Computed values

With DFT-r2SCAN, we obtain for diamond (C) a top of the phonon bands (216-site supercell) of 1349 cm-1.
With DFT-r2SCAN, we obtain for 4H-SiC (space group P6₃mc) (4H-type stacking) a highest phonon wavenumber in a supercell of 160 sites, excluding LO-TO splitting of 956 cm-1.
Calculations on rhombohedral LaAlO3 (space group R-3c) with DFT-r2SCAN yield a highest phonon wavenumber in a supercell of 160 sites, excluding LO-TO splitting of 767 cm-1.
With DFT-r2SCAN, we obtain for 2H-WS2 (space group P63/mmc) (2H polytype, at the measured lattice) a highest phonon wavenumber in a supercell of 120 sites, excluding LO-TO splitting of 449 cm-1.
Calculations on diamond-cubic Ge (space group Fd-3m) (at the measured lattice) with DFT-r2SCAN yield a top of the phonon bands (216-site supercell) of 297 cm-1.